Computed values

A silicon atom occupying an antimony lattice site in ordered AlSb0.75As0.25 (P-43m) (chemically ordered alloy) was studied in DD-RSH-CAM, where its r_min(Si–Al), charge state q = 0 equals 2.45 Å and its displacement of Si from the lattice site in charge state 0 equals 0.03 Å.